FrMn(HSO$_4$)(SO$_4$)·2H$_2$O (#1); r2SCAN+U shifted to the HSE06 gap; onset of direct absorption at 1 per μm 7.45 eV; calculated onset above band gap 1.94 eV; onset of direct absorption at 10 per μm 7.92 eV; direct absorption at 589 nm 0.00 per μm; efficiency of an ideal solar cell 0.5 μm thick by direct absorption 0.0 %
tundrite-(Ce) (Na$_2$Ce$_2$TiSiO$_6$(CO$_3$)$_2$); r2SCAN+U shifted to the HSE06 gap; onset of direct absorption at 1 per μm 3.33 eV; calculated onset above band gap 0.16 eV; onset of direct absorption at 10 per μm 5.87 eV; direct absorption at 589 nm 0.00 per μm; efficiency of an ideal solar cell 0.5 μm thick by direct absorption 1.4 %
K2Mo3O10 (C2/c); r2SCAN shifted to the HSE06 gap; onset of direct absorption at 1 per μm 4.99 eV; calculated onset above band gap 0.14 eV; onset of direct absorption at 10 per μm 5.12 eV; direct absorption at 589 nm 0.00 per μm; efficiency of an ideal solar cell 0.5 μm thick by direct absorption 0.0 %
C$_2$H$_6$Se$_2$ (#43); r2SCAN+rVV10 shifted to the HSE06 gap; onset of direct absorption at 1 per μm 3.06 eV; calculated onset above band gap 0.00 eV; onset of direct absorption at 10 per μm 3.41 eV; direct absorption at 589 nm 0.00 per μm; efficiency of an ideal solar cell 0.5 μm thick by direct absorption 4.0 %
C$_{14}$H$_{15}$NO (#7); r2SCAN+rVV10 shifted to the HSE06 gap; onset of direct absorption at 1 per μm 4.40 eV; calculated onset above band gap 0.01 eV; onset of direct absorption at 10 per μm 4.76 eV; direct absorption at 589 nm 0.00 per μm; efficiency of an ideal solar cell 0.5 μm thick by direct absorption 0.0 %
Rb$_2$Cr$_2$UO$_{10}$ (#2); r2SCAN shifted to the HSE06 gap; onset of direct absorption at 1 per μm 4.06 eV; calculated onset above band gap 0.01 eV; onset of direct absorption at 10 per μm 4.28 eV; direct absorption at 589 nm 0.00 per μm; efficiency of an ideal solar cell 0.5 μm thick by direct absorption 0.0 %
Na$_3$Li$_3$MgCl$_8$ (#166); r2SCAN shifted to the HSE06 gap; onset of direct absorption at 1 per μm 6.97 eV; calculated onset above band gap 0.02 eV; onset of direct absorption at 10 per μm 7.61 eV; direct absorption at 589 nm 0.00 per μm; efficiency of an ideal solar cell 0.5 μm thick by direct absorption 0.0 %
C$_{15}$H$_8$BrCl$_2$FO (#7); r2SCAN+rVV10 shifted to the HSE06 gap; onset of direct absorption at 1 per μm 3.33 eV; calculated onset above band gap 0.03 eV; onset of direct absorption at 10 per μm 3.36 eV; direct absorption at 589 nm 0.00 per μm; efficiency of an ideal solar cell 0.5 μm thick by direct absorption 2.1 %
ordered Na$_{0.8}$Li$_{0.2}$Cl (#12); r2SCAN shifted to the HSE06 gap; onset of direct absorption at 1 per μm 6.70 eV; calculated onset above band gap 0.01 eV; onset of direct absorption at 10 per μm 7.31 eV; direct absorption at 589 nm 0.00 per μm; efficiency of an ideal solar cell 0.5 μm thick by direct absorption 0.0 %
C13H11NO5 (P-1); r2SCAN+rVV10 shifted to the HSE06 gap; onset of direct absorption at 1 per μm 3.14 eV; calculated onset above band gap 0.11 eV; onset of direct absorption at 10 per μm 3.66 eV; direct absorption at 589 nm 0.00 per μm; efficiency of an ideal solar cell 0.5 μm thick by direct absorption 3.2 %
LiNd$_2$HO$_3$ (#71); r2SCAN shifted to the HSE06 gap (remark: 4f levels left out); onset of direct absorption at 1 per μm 4.16 eV; calculated onset above band gap 1.09 eV; onset of direct absorption at 10 per μm 5.02 eV; direct absorption at 589 nm 0.00 per μm; efficiency of an ideal solar cell 0.5 μm thick by direct absorption 0.0 %
AgBOF$_2$ (#14); r2SCAN shifted to the HSE06 gap; onset of direct absorption at 1 per μm 5.00 eV; calculated onset above band gap 0.78 eV; onset of direct absorption at 10 per μm 7.06 eV; direct absorption at 589 nm 0.00 per μm; efficiency of an ideal solar cell 0.5 μm thick by direct absorption 0.0 %